Within r2SCAN, CsHSe (Ama2) (remark: without LO-TO splitting) is found to have a highest optical phonon frequency at Γ of 2358 cm-1.